First-principles data

gaseous SiF(OEt), name: ethoxofluorosilicon
functional: r2SCAN-D4//ωB97X-D3(BJ)
remark: not checked against measurements; the ion is at best metastable
adiabatic electron affinity (EA_a): 0.18 eV
first VDE of the corresponding monoanion: 0.55 eV

gaseous Ru(C6H6)(cod), name: (benzene)(1,5-cyclooctadiene)ruthenium
functional: PBE0-D3(BJ)//ωB97X-D3(BJ)
remark: not checked against measurements; the ion is at best metastable
adiabatic electron affinity (EA_a): -0.35 eV
first VDE of the corresponding monoanion: 0.32 eV

gaseous Ru(NH2), name: amidoruthenium
functional: ωB97M-V//ωB97X-D3(BJ)
remark: not checked against measurements; a ground state's spin is unsure; spin-contaminated
adiabatic electron affinity (EA_a): 0.73 eV
first VDE of the corresponding monoanion: 0.76 eV

gaseous TiCpBr, name: bromo(cyclopentadienyl)titanium
functional: ωB97M-V//ωB97X-D3(BJ)
remark: not checked against measurements; a ground state's spin is unsure
adiabatic electron affinity (EA_a): 0.54 eV
first VDE of the corresponding monoanion: 0.56 eV